Simulation summary

r2SCAN+rVV10 predicts that RbAgIBr6 [Imm2] has a net moment of 0.00 μB/atom.

DFT-r2SCAN gives Cu2P3O9 [Cmcm] a net moment of 0.07 μB/atom.

DFT-r2SCAN predicts that CrB2 [P6_3/mmc] has a net moment of 0.00 μB/atom.

r2SCAN+U gives CaMo(BO3)2 [C2/c] a net moment of 0.00 μB/atom.

DFT-r2SCAN predicts that Rh2FeIn [Fm-3m] has a net moment of 1.13 μB/atom.

DFT-r2SCAN gives Gd2InSbO7 [Imma] a net moment of 0.00 μB/atom.

r2SCAN+rVV10 predicts that NpOCl [R-3m] has a net moment of 0.00 μB/atom.

DFT-r2SCAN gives Na3Pu2VSe6 [C2/m] a net moment of 1.00 μB/atom.

r2SCAN+rVV10 gives Lu6CoBr10 [P-1] a net moment of 0.06 μB/atom.

DFT-r2SCAN predicts that Li6CuO4 [P4_2/nmc] has a net moment of 0.09 μB/atom.

DFT-r2SCAN predicts that MgZr2 [Cmcm] has a net moment of 0.00 μB/atom.

r2SCAN+rVV10 predicts that Ba2Bi [Pnma] has a net moment of 0.33 μB/atom.

DFT-r2SCAN predicts that Rb3Tl2PuO6 [C2/m] has a net moment of 0.08 μB/atom.

DFT-r2SCAN gives ZrTi2InN [P4/mmm] a net moment of 0.00 μB/atom.

DFT-r2SCAN gives LaRuBN [P4/nmm] a net moment of 0.00 μB/atom.

r2SCAN+rVV10 predicts that BaNb3Te3 [P21/m] has a net moment of 0.00 μB/atom.

DFT-r2SCAN gives Na2HgPuO6 [Pnnm] a net moment of 0.20 μB/atom.

DFT-r2SCAN gives EuLuGe4N7 [P6_3mc] a net moment of 0.54 μB/atom.

DFT-r2SCAN gives ZrRuRhSn [F-43m] a net moment of 0.25 μB/atom.

DFT-r2SCAN predicts that Sc4Co2Ru [R-3m] has a net moment of 0.00 μB/atom.

DFT-r2SCAN gives YZrSi [P4/nmm] a net moment of 0.00 μB/atom.

DFT-r2SCAN gives Cr3GeC [Cmcm] a net moment of 0.00 μB/atom.

DFT-r2SCAN predicts that V3Ga2Al [Cmmm] has a net moment of 0.00 μB/atom.

DFT-r2SCAN gives V4MnRh5 [P4/mmm] a net moment of 0.00 μB/atom.

r2SCAN+U predicts that RbMn(SO4)2 [C2/m] has a net moment of 0.00 μB/atom.

DFT-r2SCAN gives Ag3TcBr2F6 [C2/m] a net moment of 0.17 μB/atom.

r2SCAN+U gives Co2As2O5 [P-1] a net moment of 0.33 μB/atom.

DFT-r2SCAN gives CuMg14ZnO16 [P4/mmm] a net moment of 0.00 μB/atom.

DFT-r2SCAN predicts that Nb3V4W2 [P-3m1] has a net moment of 0.00 μB/atom.

DFT-r2SCAN gives La5Bi [Cmmm] a net moment of 0.01 μB/atom.

r2SCAN+rVV10 gives K3LiU2Te6 [C2/m] a net moment of 0.33 μB/atom.

DFT-r2SCAN predicts that La2MgIn [P4/mmm] has a net moment of 0.00 μB/atom.